DFT results

| crystal | space group | system | functional | remark | result |
|---|---|---|---|---|---|
| Al4 Br5 P1 S2 | Cmc2_1 | - | r2SCAN+rVV10 | - | V/N 27.1 A^3/atom |
| Al2 Bi1 O6 Y1 | P2_1/m | Na at an interstitial site | the study of a defect (r2SCAN, against HSE06's band edges) | - | defect formation energy (DFE) with E_F at the center of the band gap, under defect-favoring growth conditions 5.46 eV; Na_i formation energy (E_F at midgap, elemental Na reference) 3.64 eV |
| Au6 Mg9 Ni1 | Pm-3m | - | DFT (r2SCAN) | - | B_0 85 GPa |
| Ca26ThC27Se9 | P3m1 | - | hybrid DFT (HSE06) | - | formation energy from the elements -0.62 eV atom⁻¹ |
| TiV2O6 | P42/mnm | - | r2SCAN+U | - | modulus of rigidity 125 GPa; elastic modulus (E) 322 GPa |
| As1 Pd3 S5 | P2_12_12_1 | - | DFT (r2SCAN) | - | B_0 57 GPa |
| Hf4 N7 Sr3 | P2_1/m | - | DFT (r2SCAN) | - | V/N 13.9 A^3/atom |
| Al1 Si3 Y4 | I4/mcm | - | DFT (r2SCAN) | the magnetic order is undecided | magnetization M 0.08 μB per atom |
| F30 O6 Te7(101) surface | P-1 | - | r2SCAN+rVV10 | - | surface energy σ 0.16 J/m^2 |
| Co1 Ho1 Si1(101) surface | Pnma | - | DFT (r2SCAN) | - | surface energy σ 1.27 J/m^2 |
| CsScSe2 | R3m | - | DFT (r2SCAN) | - | V/N 29.3 A^3/atom |
| Au3 C2 Ti3(0001) surface | P6_3/mmc | - | DFT (r2SCAN) | - | surface energy σ 0.89 J/m^2 |
| Al2 Be1 Cu1 Hf2 | C2/m | - | DFT (r2SCAN) | - | crystallographic density D_x 8.67 g/cm³; decomposition energy ΔE_d (compound minus competing phases) 56 meV atom⁻¹; crystal binding energy relative to isolated atoms 4.97 eV atom⁻¹; D(E_F) 0.57 per eV per atom |
| Gd1 Hg10 Li1 S8 Se4 | P1 | - | r2SCAN+rVV10 | - | crystallographic density D_x 7.15 g/cm³; decomposition energy ΔE_d (compound minus competing phases) 99 meV atom⁻¹ |
| Ca1 Ga2 Nd2 O7 | Cmc2_1 | - | DFT (r2SCAN) | - | B_0 167 GPa |
| Na1 Nb1 Te2 | P6_3/mmc | - | r2SCAN+rVV10 | - | V/N 25.1 A^3/atom |